DFT results

* ScYN$_2$(110) (P4/mmm, No. 123), 21.3 Å film: SevenNet-l3i5 (machine-learned potential) surface energy 0.84 J/m²
* Ge2SiC (P3m1), (11-20) surface, 5.3 Å film: PET-OMat-S (machine-learned potential) surface energy 0.82 J/m²
* In2GaAs3 (I-4m2), (100) surface, 8.3 Å film: PET-MAD-S 1.6 (machine-learned potential) surface energy 0.58 J/m²
* BeMgO2 (P3m1), (11-20) surface, 6.1 Å film: MACE-MPA-0+D3(BJ) (machine-learned potential) surface energy 0.99 J/m²
* SbTiO3 (R3m), (11-20) surface, 8.5 Å film: r²SCAN (remark: doubtful) surface energy 0.31 J/m²
* NiPdGe$_2$(100) (Pmn2$_1$, No. 31), 5.4 Å film: PET-OMat-S (machine-learned potential) surface energy 1.04 J/m²
* body-centered cubic gold(110), 4.7 Å film: EAM (force field) surface energy 1.24 J/m² [measured: Au (fcc, Fm-3m): mean surface energy 1.4 J/m²]
* aluminum nitride(10-10), 16.2 Å film: PBEsol+D3 (remark: doubtful: it includes the strain energy of another functional's geometry) surface energy 2.62 J/m²
* W$_2$CSi(11-20) (P-6m2, No. 187), 8.9 Å film: r²SCAN surface energy 2.69 J/m²
* copper(001), 3.6 Å film: WC (remark: doubtful: it includes the strain energy of another functional's geometry) surface energy 1.81 J/m² [measured: Cu (fcc, Fm-3m): mean surface energy 1.7 J/m²]
* cubic zirconium nitride(001), 6.9 Å film: MACE-MPA-0 (machine-learned potential) surface energy 1.42 J/m²
* PtIrGeSi(010) (Pmn2$_1$, No. 31), 11.0 Å film: PBEsol surface energy 2.15 J/m²
* hafnium nitride(11-20) (P6$_3$mc, No. 186), 5.2 Å film: PBEsol surface energy 1.40 J/m²
* Ga$_2$In$_2$K(100) (I4/mmm, No. 139), 4.6 Å film: r²SCAN (remark: doubtful: it includes the strain energy of another functional's geometry) surface energy 0.50 J/m²
* WMoGe2Si2 (C2/m), (100) surface, 4.0 Å film: WC (remark: doubtful: it includes the strain energy of another functional's geometry) surface energy 1.89 J/m²
* AlIn$_3$P$_2$As$_2$(010) (Cm, No. 8), 6.2 Å film: PET-OMAD-S (machine-learned potential) surface energy 0.68 J/m²
* CsCl-type CoHf(110), 8.8 Å film: PBEsol surface energy 1.82 J/m²
* ordered Ta$_{0.5}$Nb$_{0.5}$C(11-20) (R-3m, No. 166), 9.5 Å film: RPBE (remark: doubtful: it includes the strain energy of another functional's geometry) surface energy 2.84 J/m²
* wurtzite HgS (P63mc), (11-20) surface, 4.2 Å film: rSCAN (remark: doubtful: it includes the strain energy of another functional's geometry) surface energy 0.17 J/m²
* rock salt tantalum carbide(001), 9.0 Å film: revPBE (remark: doubtful: it includes the strain energy of another functional's geometry) surface energy 1.45 J/m² [measured: TaC (phase not stated): mean surface energy 1.29 J/m² (1373 K)]
* Nb2Cr2CN (P4mm), (110) surface, 4.3 Å film: PBEsol surface energy 2.25 J/m²
* HfZrN2 (C2/m), (010) surface, 6.4 Å film: PBE surface energy 2.39 J/m²
* cesium monosilicide(001) (Cmcm, No. 63), 9.7 Å film: SCAN (remark: doubtful: it includes the strain energy of another functional's geometry) surface energy 0.32 J/m²
* Al$_6$Ga(100) (C2/m, No. 12), 14.1 Å film: LDA (remark: doubtful: it includes the strain energy of another functional's geometry) surface energy 1.05 J/m²